compound & symmetry & theory & remark & result \\
\hline
URh2Ge2 & P4/nmm, #129 & r²SCAN & - & ρλ along the worst axis 41.0 ×10⁻¹⁶ Ω m² \\
FeCo$_{2}$Ir$_{9}$ & P4/mmm, tetragonal & r²SCAN & - & main component V$_{zz}$ of the EFG tensor at Fe -0.71 ×10²¹ V/m²; (V$_{xx}$ − V$_{yy}$)/V$_{zz}$ at the Fe site 0.00; main component V$_{zz}$ of the EFG tensor at Co -1.83 ×10²¹ V/m²; (V$_{xx}$ − V$_{yy}$)/V$_{zz}$ at the Co site 0.00; magnitude of the Co quadrupole coupling constant 18.5 MHz; highest zero-field quadrupole resonance frequency of the Co nuclei 3.97 MHz \\
MnRuPdGa & F-43m, cubic & r²SCAN & - & maximum spin moment within an atomic sphere 3.84 μ_B \\
RbFeNbTe$_{3}$ & P2$_{1}$/m, monoclinic & r2SCAN+rVV10 & - & mean Bader charge on rubidium atoms 0.77 e; mean Bader charge on iron atoms 0.39 e; mean Bader charge on niobium atoms 1.25 e; mean Bader charge on tellurium atoms -0.80 e \\
C$_{7}$H$_{4}$AgNO$_{5}$ & P2$_{1}$/c, monoclinic & r2SCAN+rVV10 & - & electron effective mass m$_{e}$* at 2° from the (001) normal 1.4 m0; electron m* (∥ b) 2.3 m0; electron effective mass along a direction 2° from [100] 4.3 m0 \\
Y$_{2}$OI$_{3}$ & C2/m, monoclinic & r²SCAN & - & r2SCAN band gap without spin-orbit coupling 0.58 eV \\
Li$_{3}$NdBi$_{2}$ & P-3m1, trigonal & HSE06 & 4f levels left out & calculated band gap 0.0 eV \\
HfNbRu$_{2}$ & Pmma, orthorhombic & r²SCAN & - & total spin moment M$_{spin}$ with spin–orbit coupling (SOC) 0.28 μB per formula unit \\
RbSrPdF$_{6}$ & Imma, orthorhombic & r2SCAN shifted to the HSE06 gap & - & direct absorption onset at α = 1 μm⁻¹ 3.33 eV; calculated absorption threshold measured from the band-gap energy 0.01 eV; direct absorption onset at α = 10 μm⁻¹ 3.34 eV; optical absorption coefficient for vertical transitions at a wavelength of 589 nm 0.00 per μm; ideal solar cell efficiency for a 0.5 μm thick absorber with direct absorption only 2.0 % \\
Na$_{2}$SrHgF$_{8}$ & P2/m, monoclinic & r2SCAN shifted to the HSE06 gap & - & n$_{b}$(589 nm) 1.63; index of refraction at 35° to the a-axis for a wavelength of 589 nm 1.47; principal refractive index at 589 nm (axis inclined 40° to c) 2.25 \\
ScOF & Pbca, orthorhombic & r²SCAN & - & m$_{e}$* (DOS) 6.7 m0; conduction band effective density of states N$_{c}$ at 300 K 4.3e+20 per cm³; E$_{CB2}$ − E$_{CB1}$ 0.00 eV; hole effective mass m$_{h}$* 2.4 m0; m$_{dh}$* 4.1 m0; valence band effective density of states N$_{v}$ at 300 K 2.1e+20 per cm³ \\
Ca$_{2}$NiAsN & P4/mmm, tetragonal & r²SCAN & - & magnetisation μ$_{0M}$ 0.013 T; spin polarization P at the Fermi energy 2 % \\
ZnFeSnF$_{6}$ & C2, monoclinic & r2SCAN+U & - & calculated smallest valence-to-conduction band separation at the same k-point 2.96 eV; calculated SOC-corrected band gap 2.76 eV \\
LiNiGa & P6$_{3}$/mmc, hexagonal & r²SCAN & - & abs. cross section per particle volume (small sphere in water, 400–700 nm) 25 μm²/μm³; abs. cross section per particle volume (small sphere in water, 700–1350 nm) 4.5 μm²/μm³ \\
ZrNi$_{4}$Zn & F-43m, cubic & r²SCAN & - & Zr 4d partial density of states at the Fermi level per eV per Zr atom 0.37; Ni 3d partial density of states at the Fermi level per eV per Ni atom 0.59; Zn 3d partial density of states at the Fermi level per eV per Zn atom 0.007 \\
AsSeS & C2/m & r2SCAN+rVV10 & - & 4s-projected electron count per As site in the occupied bands 1.9; occupied As 4s band center relative to the valence band maximum -10.34 eV; 4p-projected electron count per As site in the occupied bands 2.7; occupied As 4p band center relative to the valence band maximum -4.45 eV; 4p-projected electron count per Se site in the occupied bands 4.3; occupied Se 4p band center relative to the valence band maximum -2.75 eV \\
Sc$_{8}$IrGa$_{2}$ & C2/m, monoclinic & r²SCAN & - & net magnetization 0.0 μB/atom \\
HfZrCSb & P-3m1, trigonal & r²SCAN & - & 5d-projected electron count per Hf site in the occupied bands 3.0; 4d-projected electron count per Zr site in the occupied bands 3.0; occupied Zr 4d band center relative to the Fermi level -2.87 eV; 2p-projected electron count per C site in the occupied bands 3.3; occupied C 2p band center relative to the Fermi level -3.53 eV; 5s-projected electron count per Sb site in the occupied bands 1.6 \\
Pb$_{2}$CoNpO$_{8}$ & Cmmm, orthorhombic & HSE06 & - & calculated smallest valence-to-conduction band separation at the same k-point 1.90 eV \\
KGdZnS$_{3}$ & Cmcm, orthorhombic & r2SCAN+rVV10 & - & minimum Zn–S interatomic distance 2.29 Å; minimum Gd–S interatomic distance 2.76 Å; minimum K–S interatomic distance 3.21 Å \\
Ba$_{6}$SnN$_{2}$ & C2/c, monoclinic & r2SCAN+rVV10 & - & mean atoms-in-molecules (AIM) basin volume for Ba 37.0 Å^3; mean atoms-in-molecules (AIM) basin volume for Sn 71.3 Å^3; mean atoms-in-molecules (AIM) basin volume for N 19.2 Å^3 \\
FeUBr$_{6}$ & C2/m, monoclinic & r2SCAN+U+rVV10 & - & magnitude of m$_{s}$(Fe) with SOC 3.64 μ_B; magnitude of m$_{s}$(U) with SOC 1.82 μ_B \\
La$_{3}$YZr$_{4}$O$_{14}$ & R-3m, rhombohedral & r²SCAN & - & minimum Zr–O interatomic distance 2.10 Å; minimum Y–O interatomic distance 2.21 Å; minimum La–O interatomic distance 2.36 Å \\
Tl$_{6}$I$_{5}$Br & C2/m, monoclinic & r2SCAN+rVV10 & - & calculated smallest valence-to-conduction band separation at the same k-point 2.25 eV; calculated SOC-corrected band gap 1.91 eV \\